First-principles data

formula  system  method  remark  activation energy from the adsorbed reactant [eV]  reverse activation barrier from the separately adsorbed products [eV]
dissociation of adsorbed Ru(CH2CHCHCH2) into adsorbed Ru(CH2CHCHCH) and H on O-precovered Ru(0001) (11.8 O atoms per nm²)  slab cell with a surface area of 1.02 nm²  RPBE//rev-vdW-DF2  the barrier may be too high, as the path starts above the reactants' lowest state  1.48  0.65